First-principles data

Calculations on K2PdVSe4 (Fddd) with r2SCAN+rVV10 yield a Pd-4d N(EF) per eV per Pd atom of 1.11, a V-3d N(EF) per eV per V atom of 0.63 and a Se-4p N(EF) per eV per Se atom of 0.60.

With r2SCAN, we obtain for Ba2Au2Sn (C2/c) a Ba-5d N(EF) per eV per Ba atom of 0.22, an Au-5d N(EF) per eV per Au atom of 0.035, a Sn-5s N(EF) per eV per Sn atom of 0.019 and a Sn-5p N(EF) per eV per Sn atom of 0.23.

Calculations on IrPt6Zn (C2/m) with r2SCAN yield an Ir-5d N(EF) per eV per Ir atom of 1.90, a Pt-5d N(EF) per eV per Pt atom of 1.17 and a Zn-3d N(EF) per eV per Zn atom of 0.016.

Calculations on MnPd2Zn (I4/mmm) with r2SCAN yield a Mn-3d N(EF) per eV per Mn atom of 0.097, a Pd-4d N(EF) per eV per Pd atom of 0.054 and a Zn-3d N(EF) per eV per Zn atom of 0.003.

Calculations on Ti8WBi2 (C2/m) with r2SCAN yield a Ti-3d N(EF) per eV per Ti atom of 0.59, a W-5d N(EF) per eV per W atom of 0.15, a Bi-6s N(EF) per eV per Bi atom of 0.008 and a Bi-6p N(EF) per eV per Bi atom of 0.058.

With r2SCAN, we obtain for MgZn2Al6 (C2/m) a Zn-3d N(EF) per eV per Zn atom of 0.016 and an Al-3p N(EF) per eV per Al atom of 0.30.

Calculations on ScRu3Ga4 (Pmma) with r2SCAN yield a Sc-3d N(EF) per eV per Sc atom of 0.66, a Ru-4d N(EF) per eV per Ru atom of 0.50, a Ga-4s N(EF) per eV per Ga atom of 0.049 and a Ga-4p N(EF) per eV per Ga atom of 0.15.

With r2SCAN, we obtain for Y4MgRh3O12 (P-1) an Y-4d N(EF) per eV per Y atom of 0.040, a Rh-4d N(EF) per eV per Rh atom of 1.35 and an O-2p N(EF) per eV per O atom of 0.22.

Calculations on TaPd2Pt4 (C2/m) with r2SCAN yield a Ta-5d N(EF) per eV per Ta atom of 0.65, a Pd-4d N(EF) per eV per Pd atom of 0.41 and a Pt-5d N(EF) per eV per Pt atom of 0.68.

With r2SCAN, we obtain for Ba2MgIr4Ge4 (Cmcm) a Ba-5d N(EF) per eV per Ba atom of 0.42, an Ir-5d N(EF) per eV per Ir atom of 0.43, a Ge-4s N(EF) per eV per Ge atom of 0.045 and a Ge-4p N(EF) per eV per Ge atom of 0.29.

Calculations on Na3Mn2Cl8 (C2/m) with r2SCAN+U+rVV10 yield a Mn-3d N(EF) per eV per Mn atom of 1.16 and a Cl-3p N(EF) per eV per Cl atom of 0.55.

With r2SCAN, we obtain for Ti4Nb5In2 (C2/m) a Ti-3d N(EF) per eV per Ti atom of 1.03, a Nb-4d N(EF) per eV per Nb atom of 0.76, an In-5s N(EF) per eV per In atom of 0.024 and an In-5p N(EF) per eV per In atom of 0.36.

With r2SCAN, we obtain for Ba3CdTe2O9 (P-3m1) a Ba-5d N(EF) per eV per Ba atom of 0.00, a Cd-4d N(EF) per eV per Cd atom of 0.002, a Te-5s N(EF) per eV per Te atom of 0.025, a Te-5p N(EF) per eV per Te atom of 0.009 and an O-2p N(EF) per eV per O atom of 0.011.

With r2SCAN, we obtain for NbMnCo4 (F-43m) a Nb-4d N(EF) per eV per Nb atom of 0.84, a Mn-3d N(EF) per eV per Mn atom of 0.34 and a Co-3d N(EF) per eV per Co atom of 0.82.

With r2SCAN, we obtain for NbRu3Ga2 (P4/mmm) a Nb-4d N(EF) per eV per Nb atom of 0.23, a Ru-4d N(EF) per eV per Ru atom of 0.43, a Ga-4s N(EF) per eV per Ga atom of 0.007 and a Ga-4p N(EF) per eV per Ga atom of 0.099.

Calculations on BaNiCuGa (R3m) with r2SCAN yield a Ba-5d N(EF) per eV per Ba atom of 0.75, a Ni-3d N(EF) per eV per Ni atom of 0.73, a Cu-3d N(EF) per eV per Cu atom of 0.14, a Ga-4s N(EF) per eV per Ga atom of 0.038 and a Ga-4p N(EF) per eV per Ga atom of 0.79.

With r2SCAN, we obtain for V6Mo5Ge (Immm) a V-3d N(EF) per eV per V atom of 0.68, a Mo-4d N(EF) per eV per Mo atom of 0.35, a Ge-4s N(EF) per eV per Ge atom of 0.037 and a Ge-4p N(EF) per eV per Ge atom of 0.20.

Calculations on Ni9InSb2 (P4/mmm) with r2SCAN yield a Ni-3d N(EF) per eV per Ni atom of 0.39, an In-5s N(EF) per eV per In atom of 0.005, an In-5p N(EF) per eV per In atom of 0.097, a Sb-5s N(EF) per eV per Sb atom of 0.005 and a Sb-5p N(EF) per eV per Sb atom of 0.25.

With r2SCAN, we obtain for Ta3GaN (Cmcm) a Ta-5d N(EF) per eV per Ta atom of 0.54, a Ga-4s N(EF) per eV per Ga atom of 0.010, a Ga-4p N(EF) per eV per Ga atom of 0.10 and a N-2p N(EF) per eV per N atom of 0.093.

With r2SCAN, we obtain for Ta3Mo (P21/m) a Ta-5d N(EF) per eV per Ta atom of 0.80 and a Mo-4d N(EF) per eV per Mo atom of 0.50.

Calculations on PaSc2Fe2 (Immm) with r2SCAN yield a Pa-6d N(EF) per eV per Pa atom of 0.40, a Pa-5f N(EF) per eV per Pa atom of 0.33, a Sc-3d N(EF) per eV per Sc atom of 0.46 and a Fe-3d N(EF) per eV per Fe atom of 0.46.

With r2SCAN, we obtain for SrNiSi (Pnma) a Sr-4d N(EF) per eV per Sr atom of 0.34, a Ni-3d N(EF) per eV per Ni atom of 0.56 and a Si-3p N(EF) per eV per Si atom of 0.52.

Calculations on Sc2Mn4Al3C3 (C2/c) with r2SCAN yield a Sc-3d N(EF) per eV per Sc atom of 0.43, a Mn-3d N(EF) per eV per Mn atom of 0.62, an Al-3p N(EF) per eV per Al atom of 0.14 and a C-2p N(EF) per eV per C atom of 0.12.

Calculations on In8GaBi6 (R-3) with r2SCAN+rVV10 yield an In-5s N(EF) per eV per In atom of 0.16, an In-5p N(EF) per eV per In atom of 0.19, a Ga-4s N(EF) per eV per Ga atom of 0.069, a Ga-4p N(EF) per eV per Ga atom of 0.31, a Bi-6s N(EF) per eV per Bi atom of 0.049 and a Bi-6p N(EF) per eV per Bi atom of 0.22.